First-principles data

chlorinated monoclinic HfO2(-111), with 9.2 Cl per nm², reaction Hf* + 4 Cl* + H2(g) → Hf vacancy + HfHCl3(g) + HCl(g) at a top Hf atom (originally bonded to 4 O and 3 Cl), 1.31 nm² cell | r²SCAN+rVV10 (remark: this method missed its lab check on which materials etch; includes the strain of a crowded layer; may include a rearrangement of the surface) | overall reaction energy per atom removed 3.56 eV
gas-phase dissociative electron attachment e⁻ + Mo(iPrCp)H → MoH + iPrCp⁻ | r²SCAN-D4//ωB97X-D3(BJ) (remark: not checked against measurements; a ground state's spin is unsure) | thermodynamic threshold (T = 0 K) 1.14 eV
Au self-diffusion along the Σ5 (310)[001] symmetric tilt grain boundary in fcc Au | RPBE (remark: the same calculation in r2SCAN missed its lab check) | Ea along [001], with any defect formation energy included 0.33 eV
amorphous In-Ga-Zn oxide (In:Ga:Zn = 1:2:1), Ga atom (bonded to 4 O; 2.12 Å from the defect) at an O vacancy (charge +2; the missing O was bonded to 1 In and 2 Ga; nearest metals In at 1.8 Å, Ga at 2.1 Å, Ga at 2.9 Å, Zn at 3.2 Å and Ga at 3.3 Å) | r²SCAN (remark: not checked against measurements; a learned potential made the glass; without the cell's charged background, about 0.2 eV higher per unit of positive charge; with the core hole its sign may differ) | initial-state Ga 1s core-level binding energy shift relative to the Ga average in the defect-free film 0.38 eV | change in the atom's initial-state Ga 1s binding energy on introducing the defect 0.34 eV
tetragonal KNbO3 with a 180° domain wall parallel to (100), at -3% biaxial strain perpendicular to the polar axis | r²SCAN+rVV10 (remark: not checked against measurements; the path didn't fully converge) | energy barrier for domain-wall motion by one step, per unit area 327.8 mJ/m²
bilayer of MoSSe (S-Mo-Se from the bottom) on MoSSe (Se-Mo-S from the bottom) midway between AbA BaB and AbA CbC stacking, registry given bottom first, anions in caps | rev-vdW-DF2 (remark: not checked against measurements; sensitive to the choice of valence shells) | stacking energy relative to AbA BaB 18.45 meV per unit cell | vdW gap d_vdW (atomic plane to atomic plane) 3.121 Å
gas-phase reaction Mg(NEt2)2 + H2O → Mg(NEt2)(OH) + HNEt2 | CCSD(T)//PBE0-D3(BJ) (remark: not checked against measurements) | heat of reaction at 298 K (ΔH, negative if exothermic) -53.6 kJ/mol
BF2/Ir(211) | r²SCAN+rVV10//rev-vdW-DF2 (remark: the same calculation in rev-vdW-DF2 missed its lab check) | reaction energy to form it from the gases HF, BH3 and H2 -4.20 eV
P→Rh substitution (P in place of Rh) at the Σ3 (112)[1-10] symmetric tilt GB in CsCl-structure RhAl, most compressed Rh substitutional site, solute coverage 1/0.87 nm⁻² | r²SCAN (remark: not checked against measurements) | solute segregation energy, referenced to a substitutional site in bulk RhAl (negative values favour segregation) -0.43 eV
O3 adsorbed on bare anatase TiO2(101), coverage 0.86 per nm², intact | r²SCAN+rVV10 | adsorbate net charge from Bader analysis -0.01 e | change in vacuum level on adsorption -0.13 eV
subsurface interstitial B under the Ru/Si-terminated CsCl-type RuSi(110) surface, 1.4 B atoms/nm², most stable site up to 2.15 Å deep | BEEF-vdW on rescaled rev-vdW-DF2 geometries (remark: the same calculation in rev-vdW-DF2 missed its lab check on pure metals; a host atom moved far off its site) | ΔE_abs for BH3(g) → B(abs) + 3/2 H2(g) (negative if exothermic) 0.32 eV | energy relative to the B adatom 0.19 eV
amorphous SiO2 film surface with an areal OH density of 4.1/nm², reaction [C5H8O2]H* + RuO4 → [C5H8O2]ORuO2(OH)* at a full inhibitor layer of pivalic acid (bound by tBuCOOH + OH* → C5H9O2* + H2O; 2.8 per nm²), less one molecule per cell,, at a gas pressure of 10 Pa, in a 1.45 nm² simulation cell | transition-state theory on optB88-vdW//r²SCAN+rVV10 (remark: not checked against measurements; one patch of a glass that a learned potential made; the slab has a lower form; with estimated vibrations) | Arrhenius activation energy for reaction from the adsorbed state (250 °C) 1.30 eV | decadic logarithm of the rate coefficient in s⁻¹ for reaction out of the adsorbed state at 250 °C -0.4 | log10 kr (reverse reaction, kr in s⁻¹) at 250 °C -5.0 | base-10 logarithm of the reactive sticking coefficient, 250 °C -10.5
SiGe (space group F-43m) doped with 3.7×10²⁰ cm⁻³ Bi occupying 1.56% of the Si sublattice, ordered alloy phase, periodic dopants in the neutral charge state, undoped r2SCAN lattice vectors, spin-orbit effects omitted | r²SCAN (remark: the same calculation in HSE06 missed its lab check) | computed shift in band-gap energy when the undoped host is given as many electrons, balanced by a uniform positive background charge -0.004 eV | m*e,opt of the undoped host at matched carrier density with jellium compensation 0.333 mₑ | unscreened plasma energy ħω_p of the undoped host at the same electron density in jellium 1.23 eV
gaseous TiClBr, name: bromochlorotitanium | ωB97M-V//ωB97X-D3(BJ) | ΔE for cation relaxation from the neutral equilibrium structure -0.33 eV
pristine p(2×2)-reconstructed Si(100) with buckled dimers, O atom (bonded to C; 4.2 Å above the adsorbate-free surface's top heavy atom; one of 3 alike) of intact adsorbed Mo(CO)6, adsorbate coverage of 0.85 per nm² | PBEsol ΔSCF on r²SCAN+rVV10 geometries (remark: its lab check passed, but had no case like this; at best metastable, as a reacted form is lower; less sure, as electrons probably drifted into a level that the hole pulls down) | O 1s XPS binding energy referred to the vacuum level of the surface before adsorption and calibrated to a single measured peak 538.54 eV
KIn4 (space group No. 139), r²SCAN geometry | r²SCAN with spin–orbit coupling | ballistic conductance per unit area across the (001) plane 0.164 ×10¹⁵ S/m² | ballistic conductance per unit area across the (100) plane 0.385 ×10¹⁵ S/m² | ballistic conductance per unit area across the (110) plane 0.365 ×10¹⁵ S/m² | ballistic conductance per unit area across the (101) plane 0.365 ×10¹⁵ S/m² | ballistic conductance per unit area across the (111) plane 0.354 ×10¹⁵ S/m²